DFT results

| Formula | Space group | System | Method | Remark | Result | experiment |
|---|---|---|---|---|---|---|
| interstitial O at the coincidence interface of B20 CoSi(001) with Ru(0001) | - | one solute per 0.96 nm² of interface, lattice-matched at 5:15 surface cells with a 11.6° twist, mismatch strain of 2.5% and -1.4% taken up by Ru | r2SCAN meta-GGA | this method missed its lab check; an idealized interface, with no sites tried inside the Ru; may not be fully relaxed; the host has moments that may be an artifact; the interface was relaxed in a higher electronic state; the conductor would break within itself first | Rice-Wang embrittlement energy per solute atom, signed negative for embrittlers and positive for cohesion enhancers, solute ending up on the CoSi fracture surface -2.26 eV; solute-induced change in the work of separation per unit area, with the solute left on the CoSi fracture surface -0.38 J m⁻² | - |
| Cl2 adsorbed on bare α-Al2O3(0001) | - | coverage 0.73 per nm², intact | HSE06-D3//r2SCAN+rVV10 | not checked against measurements; at best metastable, as a reacted form is lower in r2SCAN+rVV10 | adsorption energy E_ads (negative = exothermic) -0.56 eV | - |
| a-In-Zn-O (cation ratio In:Zn = 1:3) | - | O atom (bonded to 1 In and 3 Zn; 3.01 Å from the defect) at an O vacancy (charge 0; the missing O was bonded to 2 In and 1 Zn; nearest metals Zn at 1.6 Å, In at 1.9 Å, In at 2.3 Å, Zn at 2.7 Å and Zn at 3.1 Å) | LAK on r2SCAN geometries | such values missed their lab check; a learned potential made the glass; it may ionize in a larger cell; the sign means little, as η is near 1 | ¹⁷O quadrupole coupling constant (C_Q) -1.97 MHz | - |
| SiO2(101) (α-cristobalite, 4.9 single silanols/nm²) | - | band of the Hf-Cl stretch of Cl bonded to Hf (2 modes per cell) at the reacting site after the step O-HfCl3* + H2S → O-HfCl2(SH)* + HCl (earlier: HfCl4 binds at O-H and loses Cl as HCl), cell covering 1.6 square nanometres | r2SCAN+rVV10 | not checked against measurements; the product may have lower forms; less sure, as it couples to atoms that were held | IIR per cell (E ⊥ surface) 28 km/mol | - |
| CoSi | P2_13 | (210) surface plane, outer planes as cut: CoSi/Co/Si/CoSi at depths of 0.0/0.2/0.3/0.4 Å | RPBE//rev-vdW-DF2 | not checked against measurements | work function Φ 4.7 eV | CoSi (P213): work function = 4.87 eV (polycrystal) |
| low-density amorphous InGaZnO4 (5.24 g/cm³) | - | Zn atom (neighbours O at 1.93, 1.93, 1.95 and 2.17 Å; nearest metal Ga at 2.85 Å; 2.53 Å from the defect) at interstitial H (charge +1; as a hydroxyl; nearest metals Ga at 2.5 Å, Zn at 2.5 Å, Zn at 2.9 Å, In at 3.1 Å and In at 3.4 Å) | HSE06 ΔSCF on r2SCAN geometries | not checked against measurements; a learned potential made the glass; without the cell's charged background, about 0.2 eV higher per unit of positive charge | zinc 2p core-level binding energy minus its mean value in the film without defects 0.60 eV | - |
| Ru(0001)-(2×2) with 0.25 ML of O in hcp sites | - | O atom (bonded to C, and to Ru of the surface; one of 3 alike) of intact adsorbed tricarbonyl(2,3-dimethylbutadiene)ruthenium, coverage 0.99 × 10¹⁴ cm⁻² | RPBE ΔSCF on r2SCAN+rVV10 geometries | its lab check passed, but had no case like this; at best metastable, as a reacted form is lower | EB(O 1s) (EF = 0, calibrated to one experimental line) 531.11 eV | - |
| butanal adsorbed on Si(100)-(2×1), with one Cl on each dimer atom | - | coverage 0.85 per nm², reacted: its O on 1 Si, 1 of its C on 1 Si, inserted into a surface bond, and in the surface 1 Si-Si bond opened | RPBE-D3//r2SCAN+rVV10 | not checked against measurements; other products may be lower | E_ads for reactive adsorption from the gas phase (negative if exothermic) -0.49 eV | - |
| In-Ga-Zn oxide (amorphous, 2:1:2 metal atomic ratio) | - | Zn atom (bonded to 4 O; 3.40 Å from the defect) at an O vacancy holding one H (charge +1; as H on metal; the missing O was bonded to 3 In and 1 Zn; nearest metals Zn at 1.8 Å, In at 2.2 Å, In at 2.4 Å, In at 2.6 Å and In at 3.2 Å) | HSE06 on r2SCAN geometries | such values missed their lab check; a learned potential made the glass | C_Q (e²qQ/h) of ⁶⁷Zn 38.4 MHz | - |
| single Ru adatom on the Rh(111) surface | - | - | DFT (PBEsol) | the same calculation in r2SCAN+rVV10 missed its lab check on barriers; functionals disagree on its spin | hopping diffusion barrier E_hop along the lowest-barrier direction 0.228 eV | - |
| gas-phase ion-pair dissociation e⁻ + HCO → CH⁺ + O⁻ + e⁻ | - | - | PBE0-D3(BJ)//ωB97X-D3(BJ) | not checked against measurements | thermodynamic threshold energy at 0 K 18.00 eV | - |
| O vacancy near the interfaces of HfO2 over SiO2 on Si(001) | - | interface 4 (bottom Si(001) face against a-SiO2), d = 2.2 Å into the SiO2, site bonded to 2 Si atoms | TASK | one site in one model; one charge is only metastable; the same calculation in HSE06 missed its lab check | Et − Ev (+1/0), Si -0.71 eV | - |
| wurtzite GaN with Lu on 8.33% of the cation sites | - | (0001) film at -1% biaxial strain, one quasi-random Ga44Lu4N48 cell | r2SCAN+rVV10 | not checked against measurements | longitudinal wave velocity along the c axis at constant electric displacement 7.45 km/s | - |
| missing N atom near the interface of an Al2O3 film on Al0.25Ga0.75N(0001) | - | 6.1 Å into the Al0.25Ga0.75N from interface 2, the N face, (000-1), of Al0.25Ga0.75N against Al2O3, total charge +2, reaction: H in the N vacancy → the vacancy + H on a nearby anion | HISS | one path at one site in one model; the products have a lower arrangement; not checked against measurements | Ea,rev 0.94 eV; reaction energy 1.61 eV | - |
| SnF4(001) facet | - | reaction Sn* + 4 F* + CH4(g) → Sn vacancy + SnF3(CH3)(g) + HF(g) at a top Sn atom (originally bonded to 6 F), simulation cell with a 1.65 nm² cross-section parallel to the surface | HSE06-D3(BJ)//r2SCAN+rVV10 | r2SCAN+rVV10 missed its lab check on which materials etch | overall reaction energy, normalised to the number of atoms removed 4.20 eV | - |
| cubic BAs | F-43m | Zr on B's site | DD-RSH-CAM | - | nearest-neighbour Zr–As distance, charge state +1 2.40 Å; Zr dopant offset from the lattice site at q = +1 1.04 Å; nearest-neighbour Zr–As distance, charge state 0 2.40 Å; Zr dopant offset from the lattice site at q = 0 1.27 Å | - |